Computed values

a study of an altermagnet's splitting in HSE06 (with r2SCAN+U's k-mesh correction) run on tetragonal CuHgO2 (I41/a, tetragonal) (remark: from a coarse k-mesh) finished: mean altermagnetic splitting in HSE06 = 0.082 eV
r2SCAN+rVV10 run on monoclinic Ag4P3 (C2/m, monoclinic) finished: volume = 18.1 Å³ per atom
r2SCAN meta-GGA run on tetragonal MgFeC (P4/nmm, tetragonal), no spin finished: volume = 10.4 Å³ per atom
HSE06 hybrid DFT run on B13O6S9 (P321) finished: calculated band gap = 4.01 eV
r2SCAN meta-GGA run on rhombohedral Sr3ZnTcO6 (R-3c, rhombohedral) finished: formation energy = -2.48 eV per atom
derived from r2SCAN and from the RPA on formation and cohesion (on r2SCAN's orbitals) run on zinc-blende ZnS (F-43m, cubic) finished: excess of the RPA's formation energy over the functional's = -0.05 eV per atom
r2SCAN+rVV10 run on monoclinic Y2MoO5(O2) (P21, monoclinic) finished: formation energy = -2.86 eV per atom
r2SCAN+rVV10 run on tetragonal MgBeSe2 (P-421m, tetragonal) finished: formation energy = -1.17 eV per atom
r2SCAN meta-GGA run on monoclinic AuGaHfO3 (P21/c, monoclinic) finished: magnetic moment = 0.00 μB per atom
r2SCAN meta-GGA run on orthorhombic CaSc2Ni (Cmcm, orthorhombic) finished: density = 3.30 g/cm³, energy above competing phases = 160 meV/atom, cohesive energy = 3.79 eV/atom, states at Fermi level = 0.81 per eV per atom
r2SCAN+rVV10 run on monoclinic Pb3S (C2/m, monoclinic) finished: formation energy = -0.30 eV per atom
r2SCAN meta-GGA run on ScSbF6 (Pna21) finished: magnetic moment = 0.00 μB per atom